Simulation summary

Q: What does LDA give for epsilon-InSe (space group #187)?
A: The volume is 28 Å³ per atom.

Q: What does PET-OMat-S (machine-learned potential) give for CoPdTe2Se2 (space group #10)?
A: The volume is 22 Å³ per atom.